Task: estimate the HSE06 result for the (010) surface of Ca2Pd2Ga (C2/c) (8.5 Å film).
Answer: density of states N(E) averaged over approximately EF ± 0.2 eV 0.398 states/eV per atom